DFT results

When AgCuAl3 [Cm] is calculated with r2SCAN meta-GGA, the volume per atom is 15.2 Å^3/atom.
When HfPtGe2 [Pmn21, orthorhombic] (+2% (001) biaxial strain) is calculated with DFT (PBE), the volume per atom is 18.5 Å^3/atom.
When Na2BiAsSnS6 [P3, trigonal] is calculated with MACE-MPA-0 (machine-learned potential), the volume per atom is 24.7 Å^3/atom.
We ran DFT (PBE) on HfNbC2 [P4/mmm, tetragonal] and found that its volume per atom is 11.9 Å^3/atom.